DFT results

r²SCAN predicts that CdO in P3m1 has an elastic stiffness C11 of 136 GPa, an elastic stiffness C12 of 107 GPa, an elastic stiffness C13 of 91.5 GPa, an elastic stiffness C33 of 120 GPa, an elastic stiffness C44 of 16.6 GPa and an elastic stiffness C14 of 0.0 GPa.
r²SCAN+U predicts that V3TiO9 in Cc has a first-order pressure coefficient of the electronic gap of 22.9 meV/GPa, a calculated band gap volume deformation potential of -0.91 eV, a calculated volume deformation potential of the minimum direct band gap of -0.67 eV, a relative change in magnetic moment per unit volumetric strain, (dM/M)/(dV/V) of 0.14 and a bulk modulus of elasticity of 39.6 GPa.
r²SCAN gives Al2Ni9Cr in P4/mmm an average volume of chromium atoms by Bader partitioning of 9.6 Å³, an average volume of nickel atoms by Bader partitioning of 12.4 Å³ and an average volume of aluminum atoms by Bader partitioning of 5.0 Å³.
HSE06 predicts that Hf2N2Te in Immm has a calculated smallest direct band-gap energy Eg,dir of 1.65 eV, a calculated band gap including spin-orbit coupling of 1.55 eV and a calculated SOC-corrected minimum direct gap of 1.62 eV.
r²SCAN+rVV10 gives La6As3TeSe2 in C2/m a bulk modulus of 70 GPa.
r²SCAN+rVV10 predicts that Pt2SbTe2 in P63/mmc has an electron occupation of the 5s subshell per tellurium atom of 1.9, a centre of gravity of the occupied Te 5s states with respect to the Fermi energy of -11.85 eV, an electron occupation of the 5p subshell per tellurium atom of 4.1 and a centre of gravity of the occupied Te 5p states with respect to the Fermi energy of -3.71 eV.
r²SCAN+rVV10 predicts that C10H10O6 in P-1 has an electron effective mass along the b axis of 1.2 m_0, an electron effective mass at 17° from the a axis of 2.3 m_0 and an electron effective mass at 6° from the normal to the ab plane of 7.2 m_0.
r²SCAN+U predicts that K2NiF4-type CoLa2O4 has a first-order pressure coefficient of the electronic gap of -39.4 meV/GPa, a calculated band gap volume deformation potential of 6.08 eV, a calculated volume deformation potential of the minimum direct band gap of 4.30 eV, a relative change in magnetic moment per unit volumetric strain, (dM/M)/(dV/V) of 0.12 and a bulk modulus of elasticity of 154 GPa.
r²SCAN+U+rVV10 shifted to the HSE06 gap predicts that CrMgCl4 in C2/c has a refractive index (589 nm, nearly ⊥ bc plane) of 1.74, a refractive index nb at 589 nm of 1.79 and a refractive index (589 nm, 3° from c) of 1.81.
r²SCAN + SOC gives CaLi3P2 in Immm a spin-orbit-induced spin splitting in the valence band of 0.00 meV, a valence-band spin-splitting coefficient α of 0.00 eV Å, a conduction-band spin splitting of 0.00 meV and a coefficient α of the linear-in-k spin splitting in the conduction band of 0.00 eV Å.
r²SCAN+rVV10 predicts that C22H20CoN6O10 in P-1 has a magnetic moment on the cobalt atom of 2.59 μ_B.
r²SCAN gives Mn6Sn2CN in P4/mmm a plasma energy of 3.37 eV, a r.m.s. Fermi speed of 4.30 ×10⁵ m/s, a ρλ of 19.9 ×10⁻¹⁶ Ω m², an ωp,min of 3.23 eV, a largest principal value of ωp of 3.64 eV and a ρ × λ (best axis) of 18.7 ×10⁻¹⁶ Ω m².
r²SCAN predicts that InAg6La2 in P-3m1 has a minimum Ag–Ag interatomic distance of 2.80 Å, an Ag–In nearest-neighbor distance of 2.85 Å and a La–Ag nearest-neighbor distance of 3.28 Å.
HSE06 predicts that Rb3Y3PuO8 in R-3m has a calculated bandgap energy of 3.32 eV.
HSE06 gives Ag4BaSe3 in Cmcm a calculated smallest direct band-gap energy Eg,dir of 0.81 eV and a calculated band gap including spin-orbit coupling of 0.79 eV.
r²SCAN predicts that Sc2Te in I4/mmm has a bulk modulus of 75 GPa.
r²SCAN gives Ca4InGa2 in R-3m an electronic density of states at the Fermi level N(EF) of 0.42 per eV per atom.
HSE06 predicts that Rb6Br2Cl3F in C2/m has a calculated smallest direct band-gap energy Eg,dir of 5.76 eV, a calculated band gap including spin-orbit coupling of 5.64 eV and a calculated SOC-corrected minimum direct gap of 5.64 eV.
r²SCAN predicts that RhGdNaH6 in F-43m has a Rh–H nearest-neighbor distance of 1.70 Å, a Gd–H nearest-neighbor distance of 2.50 Å and a Na–H nearest-neighbor distance of 2.50 Å.
r²SCAN predicts that Co2Fe5 in I4/mmm has a Re εr at 633 nm wavelength of -4.2 and an ε″(633 nm) of 19.
r²SCAN+rVV10 gives HgCuAgI4 in P222 an energy above the hull (EAH) of 11 meV/atom, a cohesive energy per atom of 2.24 eV per atom, a density of 6.03 g/cm^3 and a formation energy with SOC of -0.254 eV per atom.
r²SCAN+rVV10 predicts that PuScRbCl6 in P-31c has a total magnetic moment per atom of 0.67 μB per atom.
r²SCAN + SOC predicts that FrClF4 in C2/c has a spin-orbit-induced spin splitting in the valence band of 0.00 meV, a valence-band spin-splitting coefficient α of 0.00 eV Å, a conduction-band spin splitting of 0.00 meV and a coefficient α of the linear-in-k spin splitting in the conduction band of 0.00 eV Å.
r²SCAN+U gives Mo2O3F in Cmcm an orbital-resolved DOS at EF for Mo 4d (eV⁻¹ per Mo atom) of 0.13, an orbital-resolved DOS at EF for O 2p (eV⁻¹ per O atom) of 0.078 and an orbital-resolved DOS at EF for F 2p (eV⁻¹ per F atom) of 0.002.